Simulation summary

## tetragonal PtVO₄ [I4₁md]
DFT-r2SCAN results
largest local moment: 0.84 μB
magnetic polarization J: 0.00 T
energy by which FM order is favored over the best competing order: -6 meV per magnetic atom